DFT results

[GGA-PBEsol] Y2HfP3 in P-3m1: volume = 20 Å³/atom
[r²SCAN] intermetallic Sc2GaAl3 in #166: volume = 18 Å³/atom
[PET-MAD-S 1.6 (machine-learned potential)] Ga2SbTeSe3 in #8: volume = 29 Å³/atom
[GGA-PBEsol] TiSi2C3 in #25: volume = 11 Å³/atom
[HSE] MgRh2In in Fm-3m: volume = 15 Å³/atom
[r²SCAN] RbCa3ZnPAs2 in #25: volume = 31 Å³/atom
[PBEsol+D3(BJ)] NaSr2O6I in R-3: volume = 13 Å³/atom
[MS-PBEl] AuAlTe2 (gold aluminum telluride) in #166: volume = 30 Å³/atom